Calculated properties

Crystal; Space group; Case; Method; Remark; Result
amorphous TiO2 film surface with an areal OH density of 4.1/nm²; -; "reaction [C4H10O3P]H* + HfCl4 → [C4H10O3P]HfCl3* + HCl at a full inhibitor layer of butylphosphonic acid (bound by BuPO3H2 + OH* → PC4H10O3* + H2O; 3.4 per nm²), less one molecule per cell,, 1.46 nm² periodic slab model"; rev-vdW-DF2//r²SCAN+rVV10; "not checked against measurements; one patch of a glass that a learned potential made; the reference layer relaxed to a lower form"; ΔE_rxn (separated reactants → adsorbed products) -0.64 eV
Si(001) surface with a 2×1 surface unit cell and H termination; -; neutral S atom on Si's site, 2.36 nm² simulation cell; rev-vdW-DF2//r²SCAN+rVV10; "r2SCAN+rVV10 missed its lab check; the dopant has lost some of that site's bonds"; ΔE_seg (L9 → L2), <0 favourable -0.18 eV
the reaction RhH(PF3)4(g) + AlCl3(g) + H2(g) → RhAl(s) + 4 PF3(g) + 3 HCl(g); -; -; RPBE//rev-vdW-DF2; this method missed its lab check, putting depositions too far uphill; "electronic energy of reaction 2.31 eV; ΔG at 200 °C with each gas at 1 bar -0.79 eV; ΔG at 300 °C with each gas at 1 bar -1.39 eV; ΔG at 400 °C with each gas at 1 bar -1.97 eV"
methylated amorphous SiO2 (a model of SiOCH), with 2.8 Si-CH3 and 1.4 OH per nm²; -; reaction O-H* + Si(OH)(OtBu)3 → O-Si(OH)(OtBu)2* + tBuOH (Si(OH)(OtBu)3 = tris(tert-butoxy)(hydroxy)silane), 1.45 nm² cell; ωB97M-V//r²SCAN+rVV10; "not checked against measurements; one patch of a glass that a learned potential made; the slab may have a lower form"; "ΔE_rxn (separated reactants → adsorbed products) -1.24 eV; ΔE, separated reactants → separated products -0.60 eV; overall energy change from isolated reactants to isolated products (with annealing of the surface) -0.75 eV; desorption energy of the gaseous by-product 0.64 eV"
GaAs; -; (O_{As}–O_{As}) defect complex, charge +2, atom: As with 4 Ga at 2.44 to 2.56 Å, 3.8 Å from the defect; r²SCAN; -; "net Bader charge on As in the ground state -0.66 e; Δq_Bader(As) relative to the pristine bulk 0.01 e"
BaGaGe; P6_3/mmc; relaxed using the r2SCAN functional; HSE06 + Boltzmann transport with a constant relaxation time; "the same calculation in r2SCAN missed its lab check on Hall coefficients for a constant mean free path; a component's sign depends on the scattering that is assumed"; "ordinary Hall coefficient for B ∥ a and ω_cτ ≪ 1 at 295 K (R_H < 0 for electrons) -0.051 ×10⁻¹⁰ m³/C; ordinary part of the weak-field Hall coefficient at 295 K for H//c (R_H < 0 if electron-like) -4.46 ×10⁻¹⁰ m³/C; directional mean of the ordinary Hall coefficient for ω_cτ ≪ 1 at 295 K (R_H < 0 for electrons) -1.52 ×10⁻¹⁰ m³/C"
amorphous In-Ga-Zn oxide (In:Ga:Zn = 3:2:1); -; "H atom (neighbours Ga at 1.76 Å (which has 2 O), In at 2.00 Å (5 O), In at 2.35 Å (5 O); nearest O at 2.55 and 2.72 Å) at an O vacancy holding one H (charge 0; as H on metal; the missing O was bonded to 2 In and 1 Ga; nearest metals Ga at 1.9 Å, In at 2.0 Å, In at 2.3 Å, Ga at 3.3 Å and Zn at 3.4 Å)"; HSE06 on r²SCAN geometries; "not checked against measurements; a learned potential made the glass; it may ionize in a larger cell; this form is never the stable one in HSE06"; "isotropic hyperfine constant A_iso of ¹H 77.1 MHz; principal hyperfine parameter A_ii of ¹H (smallest in magnitude) 71.7 MHz; principal hyperfine parameter A_ii of ¹H (second largest in magnitude) 72.4 MHz; ¹H hyperfine coupling tensor principal component (largest in magnitude) 87.1 MHz"
CeO2; Fm-3m; (111) cleavage, CaF2 prototype, two O-terminated surfaces, initial interplanar distance 1.57 Å at the cleavage plane; r²SCAN; -; "unrelaxed E_sep (opening δ = 0.15 Å) 0.086 J/m^2; unrelaxed E_sep (opening δ = 0.3 Å) 0.271 J/m^2; unrelaxed E_sep (opening δ = 0.41 Å) 0.430 J/m^2; unrelaxed E_sep (opening δ = 0.45 Å) 0.489 J/m^2; unrelaxed E_sep (opening δ = 0.6 Å) 0.702 J/m^2; unrelaxed E_sep (opening δ = 0.8 Å) 0.953 J/m^2"
wurtzite AlN doped with 8.33% B on the cation sites; -; biaxially strained (+1%) (0001) film, single Al44B4N48 SQS, coherent polarization reversal through the layered hexagonal phase; LDA; -; P_s along c (ΔP/2) 134.9 μC cm⁻²
an isolated pair of neutral Al and W atoms; -; lowest electronic state found; scalar-relativistic r²SCAN; -; "energy of the HOMO with the atoms 2 Å apart -4.15 eV; energy of the HOMO with the atoms 2.2 Å apart -3.80 eV; energy of the HOMO with the atoms 2.4 Å apart -4.13 eV"
SiCl3 on Si-terminated TaSi2(10-12); -; -; rev-vdW-DF2; -; "nearest surface Ta distance from adsorbate Si 2.63 Å; r_max(Cl–Si), adsorbate-internal bonds 2.12 Å"
unsupported 6-cation-layer HfO2 (112) slab cleaved from the tetragonal P42/nmc phase; -; pristine surface, fixed symmetry, indexed using lattice parameters 3.6, 3.6 and 5.2 Å; r²SCAN+rVV10; "not checked against measurements; keeps its phase only while its symmetry is held"; "bond length averaged over cation layer 1 as counted from each of the two surfaces 2.078 Å; bond length averaged over cation layer 2 as counted from each of the two surfaces 2.151 Å; bond length averaged over cation layer 3 as counted from each of the two surfaces 2.146 Å"
5-layer stack of BN in Ab Bc Cb Bc Ca stacking; -; site order: bottom to top, uppercase = anion; r²SCAN+rVV10; not checked against measurements; "VBM at K relative to the vacuum level above -5.853 eV; contribution of layer 1 from the bottom to the valence band maximum 100 %; contribution of layer 2 from the bottom to the valence band maximum 0.00 %; contribution of layer 3 from the bottom to the valence band maximum 0.00 %; contribution of layer 4 from the bottom to the valence band maximum 0.00 %; contribution of layer 5 from the bottom to the valence band maximum 0.00 %"
amorphous 2:2:1 indium-gallium-zinc oxide; -; In atom (bonded to 5 O at 2.07 to 2.33 Å), defect-free quenched configuration #6; r²SCAN; "such values missed their lab check, which had only other elements; a learned potential made the glass"; "¹¹⁵In NMR quadrupolar coupling parameter C_Q -73 MHz; η (EFG) 0.81"
Cl-passivated Si(100)-2×1 with each dimer atom bonded to one Cl; -; reaction Cl* + SiH3Cl → H* + SiH2Cl2, in-plane cell area 1.18 nm², pressure of the gas 10 Pa; transition-state theory on optB88-vdW//r²SCAN+rVV10; r2SCAN+rVV10 missed its lab check on sticking probabilities; "Arrhenius activation energy referenced to the adsorbed state at 250 °C 1.42 eV; log10[k(250 °C)/s⁻¹] for the adsorbed precursor state reacting -2.6; log10 of the reverse rate constant in s⁻¹ at 250 °C -3.4; log10 of the probability of reaction per gas-surface collision at 250 °C -15.8"
Mn-doped Σ13 (431)[-111] symmetric tilt GB in fcc Cu; -; solute in place of Cu, solute density per area 3.07 nm⁻²; r²SCAN + Landauer transport; "this method missed its lab check on pure metals' clean boundaries; the functionals differ widely on the added resistance; what a magnetic solute adds depends strongly on the functional; may not be converged"; "impurity-induced excess boundary resistance (resistance × area) 0.042 fΩ m²; RA 0.184 fΩ m²; ⟨R⟩, average electron reflection probability 17.5 %; Landauer conductance per unit cross-sectional area 0.9538 ×10¹⁵ S/m²"